Relaxed structures from a DFT study of the etch step (*Si)2(*SiH)Si• + NF3(g) → (*Si)2(*SiH)SiF + NF2(g) (the dangling bond taking F from NF3) on Si(100)-(2×1), with one H on each dimer atom

They can include metastable forms, forms that only their symmetry keeps from distorting, and reference structures, such as a clean host or a free molecule. Many lattices were held, and may come from another functional. Learned potentials proposed many of the starting structures, and made any amorphous part.

A slab (3 F, 23 H, 1 N and 56 Si atoms, net moment 1 μB), relaxed in r2SCAN+rVV10 with the first 32 atoms held:
83
Lattice="10.8715 0 0 0 10.8715 0 0 0 30" pbc="T T F"
H 0.806 0.806 6.005
H 6.239 0.804 6
H 1.912 1.912 6.005
H 7.35 1.914 6
H 3.524 3.524 6.005
H 8.957 3.522 6
H 4.63 4.63 6.005
H 10.068 4.632 6
H 0.804 6.239 6
H 6.242 6.242 6.005
H 7.348 7.348 6.005
H 1.914 7.35 6
H 3.522 8.957 6
H 8.959 8.959 6.005
H 4.632 10.068 6
H 10.066 10.066 6.005
Si 0 0 6.928
Si 5.436 0 6.928
Si 2.718 2.718 6.928
Si 8.154 2.718 6.928
Si 0 5.436 6.928
Si 5.436 5.436 6.928
Si 2.718 8.154 6.928
Si 8.154 8.154 6.928
Si 4.077 1.359 8.287
Si 9.513 1.359 8.287
Si 1.359 4.077 8.287
Si 6.795 4.077 8.287
Si 4.077 6.795 8.287
Si 9.513 6.795 8.287
Si 1.359 9.513 8.287
Si 6.795 9.513 8.287
Si 8.129 0.024 9.642
Si 5.456 2.698 9.644
Si 10.851 2.741 9.642
Si 8.179 5.412 9.641
Si 2.694 5.459 9.643
Si 0.023 8.129 9.642
Si 5.414 8.175 9.641
Si 2.742 10.848 9.64
Si 1.362 1.359 10.914
Si 4.073 4.079 10.921
Si 6.797 6.793 10.915
Si 9.511 9.511 10.912
Si 6.794 1.362 11.082
Si 9.515 4.077 11.081
Si 1.358 6.794 11.083
Si 4.076 9.51 11.078
Si -0.001 0 12.221
Si 2.717 2.72 12.238
Si 5.434 5.435 12.233
Si 8.154 8.152 12.228
Si 8.157 2.722 12.481
Si 10.869 5.438 12.486
Si 2.715 8.154 12.48
Si 5.434 10.87 12.476
Si 9.592 1.282 13.713
Si 4.003 1.43 13.72
Si 1.426 4.001 13.731
Si 6.722 4.155 13.721
Si 4.149 6.727 13.722
Si 9.432 6.873 13.726
Si 6.87 9.437 13.713
Si 1.279 9.591 13.714
Si 2.211 0.502 14.934
Si 0.507 2.199 14.941
Si 4.938 3.217 14.935
Si 3.245 4.911 14.892
Si 7.638 5.949 14.941
Si 5.941 7.654 14.936
Si 10.358 8.671 14.931
Si 8.656 10.371 14.929
H 2.586 0.122 16.328
H 0.125 2.552 16.338
H 5.316 2.841 16.328
H 8 5.575 16.339
H 5.57 8.035 16.33
H 10.732 8.318 16.331
H 8.279 10.75 16.323
F -0.001 5.383 16.574
N 0.065 5.835 17.887
F 1.314 6.426 17.913
F 0.299 4.657 18.57

A slab (3 F, 23 H, 1 N and 56 Si atoms, net moment 1 μB), relaxed in r2SCAN+rVV10 with the first 32 atoms held:
83
Lattice="10.8715 0 0 0 10.8715 0 0 0 30" pbc="T T F"
H 0.806 0.806 6.005
H 6.239 0.804 6
H 1.912 1.912 6.005
H 7.35 1.914 6
H 3.524 3.524 6.005
H 8.957 3.522 6
H 4.63 4.63 6.005
H 10.068 4.632 6
H 0.804 6.239 6
H 6.242 6.242 6.005
H 7.348 7.348 6.005
H 1.914 7.35 6
H 3.522 8.957 6
H 8.959 8.959 6.005
H 4.632 10.068 6
H 10.066 10.066 6.005
Si 0 0 6.928
Si 5.436 0 6.928
Si 2.718 2.718 6.928
Si 8.154 2.718 6.928
Si 0 5.436 6.928
Si 5.436 5.436 6.928
Si 2.718 8.154 6.928
Si 8.154 8.154 6.928
Si 4.077 1.359 8.287
Si 9.513 1.359 8.287
Si 1.359 4.077 8.287
Si 6.795 4.077 8.287
Si 4.077 6.795 8.287
Si 9.513 6.795 8.287
Si 1.359 9.513 8.287
Si 6.795 9.513 8.287
Si 8.131 0.022 9.641
Si 5.459 2.694 9.642
Si 10.85 2.742 9.642
Si 8.176 5.413 9.641
Si 2.694 5.459 9.642
Si 0.024 8.128 9.642
Si 5.413 8.175 9.642
Si 2.74 10.851 9.642
Si 1.362 1.364 10.919
Si 4.075 4.075 10.914
Si 6.793 6.791 10.917
Si 9.511 9.509 10.912
Si 6.797 1.359 11.081
Si 9.514 4.078 11.08
Si 1.358 6.792 11.083
Si 4.075 9.512 11.077
Si 2.721 2.724 12.239
Si 5.435 5.428 12.23
Si 8.156 8.148 12.23
Si 0.001 10.869 12.222
Si 8.16 2.718 12.481
Si 10.869 5.435 12.486
Si 2.717 8.154 12.477
Si 5.437 10.866 12.477
Si 9.595 1.278 13.714
Si 4.007 1.429 13.718
Si 1.426 3.999 13.736
Si 6.725 4.149 13.719
Si 4.157 6.727 13.719
Si 9.435 6.87 13.728
Si 6.872 9.433 13.717
Si 1.28 9.587 13.714
Si 2.217 0.498 14.931
Si 0.51 2.193 14.943
Si 4.947 3.208 14.934
Si 3.248 4.916 14.916
Si 7.645 5.938 14.943
Si 5.949 7.644 14.941
Si 10.365 8.663 14.939
Si 8.662 10.364 14.931
H 2.598 0.118 16.322
H 0.13 2.547 16.34
H 5.3 2.859 16.342
H 8.008 5.561 16.34
H 5.575 8.021 16.335
H 10.742 8.3 16.335
H 8.282 10.746 16.323
F 2.889 5.322 16.442
F 0.018 5.407 16.527
N 0.429 5.803 17.77
F 0.718 4.634 18.383

A slab (3 F, 23 H, 1 N and 56 Si atoms, net moment 1 μB), relaxed in r2SCAN+rVV10 with the first 32 atoms held:
83
Lattice="10.8715 0 0 0 10.8715 0 0 0 30" pbc="T T F"
H 0.806 0.806 6.005
H 6.239 0.804 6
H 1.912 1.912 6.005
H 7.35 1.914 6
H 3.524 3.524 6.005
H 8.957 3.522 6
H 4.63 4.63 6.005
H 10.068 4.632 6
H 0.804 6.239 6
H 6.242 6.242 6.005
H 7.348 7.348 6.005
H 1.914 7.35 6
H 3.522 8.957 6
H 8.959 8.959 6.005
H 4.632 10.068 6
H 10.066 10.066 6.005
Si 0 0 6.928
Si 5.436 0 6.928
Si 2.718 2.718 6.928
Si 8.154 2.718 6.928
Si 0 5.436 6.928
Si 5.436 5.436 6.928
Si 2.718 8.154 6.928
Si 8.154 8.154 6.928
Si 4.077 1.359 8.287
Si 9.513 1.359 8.287
Si 1.359 4.077 8.287
Si 6.795 4.077 8.287
Si 4.077 6.795 8.287
Si 9.513 6.795 8.287
Si 1.359 9.513 8.287
Si 6.795 9.513 8.287
Si 8.13 0.025 9.642
Si 5.456 2.698 9.644
Si 10.851 2.739 9.642
Si 8.177 5.412 9.64
Si 2.694 5.46 9.643
Si 0.023 8.131 9.641
Si 5.413 8.175 9.641
Si 2.742 10.848 9.64
Si 1.361 1.357 10.915
Si 4.074 4.081 10.921
Si 6.796 6.794 10.914
Si 9.513 9.513 10.913
Si 6.794 1.362 11.082
Si 9.514 4.076 11.079
Si 1.359 6.796 11.082
Si 4.076 9.511 11.079
Si 2.718 2.719 12.234
Si 5.433 5.438 12.235
Si 8.153 8.154 12.224
Si 0.002 10.869 12.228
Si 8.157 2.721 12.48
Si 10.869 5.439 12.48
Si 2.714 8.158 12.484
Si 5.433 10.87 12.477
Si 9.591 1.283 13.716
Si 4 1.43 13.72
Si 1.424 4.003 13.723
Si 6.722 4.156 13.72
Si 4.15 6.731 13.727
Si 9.432 6.874 13.718
Si 6.87 9.437 13.712
Si 1.28 9.591 13.728
Si 2.21 0.509 14.942
Si 0.504 2.209 14.941
Si 4.938 3.216 14.934
Si 3.243 4.91 14.886
Si 7.644 5.947 14.938
Si 5.946 7.654 14.939
Si 10.352 8.667 14.934
Si 8.654 10.37 14.929
H 2.59 0.135 16.336
H 0.125 2.586 16.335
H 5.314 2.84 16.328
H 8.024 5.572 16.332
H 5.579 8.041 16.332
H 10.699 8.301 16.337
H 8.275 10.745 16.323
N 2.436 7.672 17.422
F 1.516 6.706 17.792
F 1.995 8.768 18.144
F 3.547 7.29 18.151

A slab (3 F, 23 H, 1 N and 56 Si atoms, net moment 1 μB), relaxed in r2SCAN+rVV10 with the first 32 atoms held:
83
Lattice="10.8715 0 0 0 10.8715 0 0 0 30" pbc="T T F"
H 0.806 0.806 6.005
H 6.239 0.804 6
H 1.912 1.912 6.005
H 7.35 1.914 6
H 3.524 3.524 6.005
H 8.957 3.522 6
H 4.63 4.63 6.005
H 10.068 4.632 6
H 0.804 6.239 6
H 6.242 6.242 6.005
H 7.348 7.348 6.005
H 1.914 7.35 6
H 3.522 8.957 6
H 8.959 8.959 6.005
H 4.632 10.068 6
H 10.066 10.066 6.005
Si 0 0 6.928
Si 5.436 0 6.928
Si 2.718 2.718 6.928
Si 8.154 2.718 6.928
Si 0 5.436 6.928
Si 5.436 5.436 6.928
Si 2.718 8.154 6.928
Si 8.154 8.154 6.928
Si 4.077 1.359 8.287
Si 9.513 1.359 8.287
Si 1.359 4.077 8.287
Si 6.795 4.077 8.287
Si 4.077 6.795 8.287
Si 9.513 6.795 8.287
Si 1.359 9.513 8.287
Si 6.795 9.513 8.287
Si 8.13 0.024 9.642
Si 5.456 2.697 9.643
Si 10.851 2.739 9.642
Si 8.177 5.412 9.641
Si 2.694 5.461 9.642
Si 0.023 8.131 9.641
Si 5.413 8.176 9.641
Si 2.742 10.847 9.642
Si 1.359 1.356 10.916
Si 4.074 4.081 10.917
Si 6.796 6.795 10.914
Si 9.513 9.512 10.914
Si 6.794 1.36 11.081
Si 9.513 4.074 11.079
Si 1.359 6.798 11.082
Si 4.078 9.511 11.081
Si 2.719 2.72 12.23
Si 5.436 5.435 12.232
Si 8.152 8.155 12.227
Si 0.002 10.867 12.231
Si 8.156 2.717 12.48
Si 10.868 5.439 12.476
Si 2.715 8.158 12.484
Si 5.436 10.869 12.479
Si 9.589 1.279 13.718
Si 4.001 1.433 13.715
Si 1.423 4.004 13.718
Si 6.723 4.153 13.719
Si 4.152 6.727 13.722
Si 9.433 6.872 13.715
Si 6.872 9.436 13.72
Si 1.283 9.59 13.732
Si 2.21 0.518 14.937
Si 0.501 2.212 14.936
Si 4.937 3.217 14.932
Si 3.242 4.908 14.881
Si 7.647 5.943 14.937
Si 5.946 7.647 14.939
Si 10.358 8.658 14.936
Si 8.661 10.364 14.938
H 2.596 0.173 16.335
H 0.126 2.586 16.331
H 5.309 2.84 16.327
H 8.023 5.567 16.331
H 5.575 8.022 16.334
H 10.716 8.268 16.33
H 8.29 10.74 16.334
F 2.656 7.159 17.55
N 2.47 8.533 17.558
F 3.636 8.97 18.16
F 1.555 8.686 18.582

A slab (3 F, 23 H, 1 N and 56 Si atoms, net moment 1 μB), relaxed in r2SCAN+rVV10 with the first 32 atoms held:
83
Lattice="10.8715 0 0 0 10.8715 0 0 0 30" pbc="T T F"
H 0.806 0.806 6.005
H 6.239 0.804 6
H 1.912 1.912 6.005
H 7.35 1.914 6
H 3.524 3.524 6.005
H 8.957 3.522 6
H 4.63 4.63 6.005
H 10.068 4.632 6
H 0.804 6.239 6
H 6.242 6.242 6.005
H 7.348 7.348 6.005
H 1.914 7.35 6
H 3.522 8.957 6
H 8.959 8.959 6.005
H 4.632 10.068 6
H 10.066 10.066 6.005
Si 0 0 6.928
Si 5.436 0 6.928
Si 2.718 2.718 6.928
Si 8.154 2.718 6.928
Si 0 5.436 6.928
Si 5.436 5.436 6.928
Si 2.718 8.154 6.928
Si 8.154 8.154 6.928
Si 4.077 1.359 8.287
Si 9.513 1.359 8.287
Si 1.359 4.077 8.287
Si 6.795 4.077 8.287
Si 4.077 6.795 8.287
Si 9.513 6.795 8.287
Si 1.359 9.513 8.287
Si 6.795 9.513 8.287
Si 8.129 0.024 9.642
Si 5.457 2.697 9.644
Si 10.85 2.741 9.642
Si 8.177 5.412 9.641
Si 2.694 5.459 9.642
Si 0.023 8.131 9.641
Si 5.413 8.176 9.642
Si 2.742 10.848 9.642
Si 1.36 1.358 10.916
Si 4.074 4.079 10.918
Si 6.796 6.795 10.915
Si 9.511 9.512 10.913
Si 6.794 1.361 11.082
Si 9.513 4.075 11.08
Si 1.359 6.796 11.081
Si 4.078 9.512 11.08
Si -0.001 -0.001 12.225
Si 2.719 2.719 12.235
Si 5.436 5.434 12.232
Si 8.154 8.155 12.228
Si 8.155 2.719 12.482
Si 10.867 5.439 12.479
Si 2.715 8.157 12.481
Si 5.435 10.87 12.48
Si 9.59 1.28 13.717
Si 4 1.431 13.722
Si 1.424 4.004 13.722
Si 6.722 4.155 13.721
Si 4.152 6.729 13.721
Si 9.434 6.873 13.721
Si 6.873 9.437 13.719
Si 1.279 9.592 13.72
Si 2.208 0.507 14.939
Si 0.503 2.208 14.938
Si 4.935 3.219 14.934
Si 3.24 4.914 14.886
Si 7.645 5.945 14.939
Si 5.945 7.65 14.938
Si 10.363 8.663 14.938
Si 8.661 10.366 14.937
H 2.583 0.129 16.334
H 0.123 2.583 16.331
H 5.31 2.845 16.328
H 8.021 5.569 16.334
H 5.566 8.03 16.33
H 10.74 8.286 16.332
H 8.283 10.745 16.33
F 2.569 6.142 21.192
F 2.815 4.048 21.586
F 4.506 5.363 21.685
N 3.184 5.284 22.087

A slab (3 F, 23 H, 1 N and 56 Si atoms, net moment 1 μB), relaxed in r2SCAN+rVV10 with the first 32 atoms held:
83
Lattice="10.8715 0 0 0 10.8715 0 0 0 30" pbc="T T F"
H 0.806 0.806 6.005
H 6.239 0.804 6
H 1.912 1.912 6.005
H 7.35 1.914 6
H 3.524 3.524 6.005
H 8.957 3.522 6
H 4.63 4.63 6.005
H 10.068 4.632 6
H 0.804 6.239 6
H 6.242 6.242 6.005
H 7.348 7.348 6.005
H 1.914 7.35 6
H 3.522 8.957 6
H 8.959 8.959 6.005
H 4.632 10.068 6
H 10.066 10.066 6.005
Si 0 0 6.928
Si 5.436 0 6.928
Si 2.718 2.718 6.928
Si 8.154 2.718 6.928
Si 0 5.436 6.928
Si 5.436 5.436 6.928
Si 2.718 8.154 6.928
Si 8.154 8.154 6.928
Si 4.077 1.359 8.287
Si 9.513 1.359 8.287
Si 1.359 4.077 8.287
Si 6.795 4.077 8.287
Si 4.077 6.795 8.287
Si 9.513 6.795 8.287
Si 1.359 9.513 8.287
Si 6.795 9.513 8.287
Si 8.13 0.024 9.642
Si 5.456 2.697 9.643
Si 10.85 2.739 9.642
Si 8.177 5.412 9.641
Si 2.694 5.461 9.642
Si 0.022 8.131 9.641
Si 5.413 8.176 9.641
Si 2.742 10.848 9.641
Si 1.359 1.356 10.916
Si 4.074 4.08 10.917
Si 6.796 6.795 10.914
Si 9.512 9.512 10.914
Si 6.794 1.36 11.081
Si 9.513 4.075 11.078
Si 1.359 6.798 11.082
Si 4.077 9.511 11.081
Si 2.718 2.72 12.23
Si 5.436 5.435 12.231
Si 8.152 8.155 12.227
Si 0.001 10.868 12.23
Si 8.156 2.717 12.48
Si 10.867 5.44 12.476
Si 2.714 8.158 12.484
Si 5.435 10.869 12.479
Si 9.589 1.28 13.717
Si 4 1.432 13.715
Si 1.421 4.003 13.717
Si 6.723 4.154 13.718
Si 4.152 6.728 13.721
Si 9.432 6.872 13.716
Si 6.871 9.436 13.719
Si 1.282 9.591 13.732
Si 2.209 0.517 14.937
Si 0.5 2.212 14.936
Si 4.937 3.216 14.931
Si 3.242 4.907 14.877
Si 7.646 5.943 14.937
Si 5.946 7.648 14.939
Si 10.357 8.66 14.937
Si 8.659 10.366 14.937
H 2.594 0.17 16.336
H 0.125 2.587 16.331
H 5.308 2.842 16.326
H 8.022 5.566 16.331
H 5.573 8.023 16.334
H 10.713 8.272 16.333
H 8.285 10.743 16.332
F 2.634 7.157 17.497
N 2.404 8.522 17.582
F 3.585 8.97 18.146
F 1.538 8.592 18.657

A slab (1 F, 23 H and 56 Si atoms), relaxed in r2SCAN+rVV10 with the first 32 atoms held:
80
Lattice="10.8715 0 0 0 10.8715 0 0 0 30" pbc="T T F"
H 0.806 0.806 6.005
H 6.239 0.804 6
H 1.912 1.912 6.005
H 7.35 1.914 6
H 3.524 3.524 6.005
H 8.957 3.522 6
H 4.63 4.63 6.005
H 10.068 4.632 6
H 0.804 6.239 6
H 6.242 6.242 6.005
H 7.348 7.348 6.005
H 1.914 7.35 6
H 3.522 8.957 6
H 8.959 8.959 6.005
H 4.632 10.068 6
H 10.066 10.066 6.005
Si 0 0 6.928
Si 5.436 0 6.928
Si 2.718 2.718 6.928
Si 8.154 2.718 6.928
Si 0 5.436 6.928
Si 5.436 5.436 6.928
Si 2.718 8.154 6.928
Si 8.154 8.154 6.928
Si 4.077 1.359 8.287
Si 9.513 1.359 8.287
Si 1.359 4.077 8.287
Si 6.795 4.077 8.287
Si 4.077 6.795 8.287
Si 9.513 6.795 8.287
Si 1.359 9.513 8.287
Si 6.795 9.513 8.287
Si 8.131 0.022 9.641
Si 5.46 2.693 9.642
Si 10.849 2.742 9.642
Si 8.174 5.414 9.642
Si 2.695 5.459 9.642
Si 0.023 8.13 9.641
Si 5.412 8.177 9.642
Si 2.74 10.851 9.642
Si 1.359 1.363 10.918
Si 4.077 4.075 10.913
Si 6.792 6.794 10.917
Si 9.512 9.511 10.914
Si 6.796 1.357 11.083
Si 9.51 4.076 11.079
Si 1.359 6.795 11.081
Si 4.076 9.513 11.079
Si 2.724 2.719 12.235
Si 5.435 5.428 12.232
Si 8.154 8.152 12.229
Si 0.001 10.87 12.226
Si 8.158 2.715 12.482
Si 10.867 5.436 12.477
Si 2.717 8.157 12.479
Si 5.438 10.866 12.481
Si 9.593 1.278 13.72
Si 4.005 1.428 13.722
Si 1.425 4 13.721
Si 6.723 4.149 13.722
Si 4.154 6.726 13.718
Si 9.436 6.87 13.721
Si 6.873 9.433 13.722
Si 1.281 9.589 13.72
Si 2.213 0.503 14.939
Si 0.509 2.204 14.941
Si 4.939 3.213 14.937
Si 3.234 4.92 14.915
Si 7.648 5.939 14.94
Si 5.947 7.643 14.941
Si 10.365 8.659 14.94
Si 8.663 10.363 14.939
H 2.589 0.125 16.332
H 0.13 2.58 16.333
H 5.298 2.856 16.341
H 8.025 5.562 16.333
H 5.566 8.02 16.333
H 10.744 8.282 16.333
H 8.286 10.742 16.332
F 2.833 5.325 16.427
